DFT results

When Zr on Ga's site in zinc-blende GaAs (F-43m) (charge +1, no free-carrier scattering, 1e20 defects/cm³) is calculated with r²SCAN + T-matrix and Boltzmann transport (remark: this method missed its lab check on dopants that give free carriers; the defect's scattering is probably a little low), the lattice contribution to thermal conductivity at room temperature including boundary scattering with L_b = 20 nm is 5.50 W m⁻¹ K⁻¹, the lattice contribution to thermal conductivity at room temperature including boundary scattering with L_b = 100 nm is 10.5 W m⁻¹ K⁻¹ and the lattice contribution to thermal conductivity at room temperature including boundary scattering with L_b = 1000 nm is 17.2 W m⁻¹ K⁻¹. When polar orthorhombic (Pca21) Hf0.5Zr0.5O2 ((111) film at -3% biaxial strain, one quasi-random Hf16Zr16O64 cell, uniform polarization reversal through the tetragonal structure) is calculated with LDA (remark: not checked against measurements; the tetragonal structure is distorted), the barrier height for polarization switching is 56.8 meV per formula unit and the spontaneous polarization P_s (half the switched charge along c) is 62.5 μC/cm². We ran r²SCAN on cubic TiN (No. 225) ((110)[001] shear loading, all other σ_ij = 0) (remark: past the first instability in r2SCAN) and found that its relative change in shear-plane spacing at 31.5% shear strain is -0.9 %, its relative change in shear-plane spacing at 35% shear strain is -0.9 %, its relative change in shear-plane spacing at 38.5% shear strain is -0.2 %, its relative change in shear-plane spacing at 42% shear strain is 2.2 % and its relative change in shear-plane spacing at 45.5% shear strain is 4.9 %. We ran r²SCAN on silicon-doped HfO₂ in the polar Pca2_1 phase, Si on 6.25% of cation sites (zero stress, single Hf₃₀Si₂O₆₄ SQS, homogeneous polarization switching via the tetragonal phase) (remark: not checked against measurements; the tetragonal structure is distorted) and found that its barrier height for polarization switching is 30.8 meV per formula unit, its ΔE between final and initial polarization states, E_final − E_initial, with dopants kept on their original sites is 3.1 meV per formula unit and its spontaneous polarization P_s (half the switched charge along c) is 39.3 μC/cm². When the reaction Ru(C6H6)(chd) → C12H13Ru* + H* (by C-H scission; Ru(C6H6)(chd) = (benzene)(1,3-cyclohexadiene)ruthenium) on Pt(111) (clean surface) (10 Pa gas pressure, 1.07 nm² cell) is calculated with transition-state theory on r²SCAN+rVV10 (remark: this method missed its lab check on sticking probabilities; a lower, reacted state exists; its electronic state is in doubt; the saddle may be that of another motion), the Arrhenius activation energy at 250 °C, relative to the adsorbed state is 0.50 eV, the log10 of the pre-exponential factor for the reaction from the adsorbed state in s⁻¹ at 250 °C is 12.7, the log10 of the rate constant from the adsorbed state in s⁻¹ at 250 °C is 7.9, the log10 of the reverse rate constant in s⁻¹ at 250 °C is -5.8 and the decadic logarithm of the reaction probability per incident molecule at 250 °C is 0.0. We ran HSE on Si on Hf's site in free-standing monolayer 1T-HfS2 (remark: such sites, shapes and spins missed their lab check) and found that its total spin magnetisation (q = 0) is 0.0 μB, its nearest-neighbor Si–S distance in charge state 0 is 2.34 angstrom, its Bader (QTAIM) charge of the Si atom, q = 0 is 2.48 e, its total spin magnetisation (q = -1) is 1 μB, its nearest-neighbor Si–S distance in charge state -1 is 2.37 angstrom and its Bader (QTAIM) charge of the Si atom, q = -1 is 2.16 e. When gaseous MoCl3Br2 (name: dibromotrichloromolybdenum) is calculated with r²SCAN-D4//ωB97X-D3(BJ) (remark: not checked against measurements; a ground state's spin is unsure), the adiabatic ionization energy is 8.70 eV. We ran r²SCAN+rVV10 + harmonic transition-state theory on rescaled r²SCAN geometries and vibrations on diffusion of interstitial F in tetragonal TiAlN₂ (No. 141) (at rest F takes a site of N and pushes that atom out, in the slowest direction, within the (001) plane) (remark: not checked against measurements; most of the impurity would be trapped at vacancies, so a measured diffusivity would be lower; reaching this path from the most stable site may cost more) and found that its log10 of the diffusion coefficient in m²/s at 100 °C is -19.9, its log10 of the diffusion coefficient in m²/s at 400 °C is -14.3, its log10 of the diffusion coefficient in m²/s at 800 °C is -11.7, its Arrhenius activation energy E_a of diffusion at 400 °C is 0.93 eV and its log10 D_0 (D_0 in m²/s, T = 400 °C) is -7.3.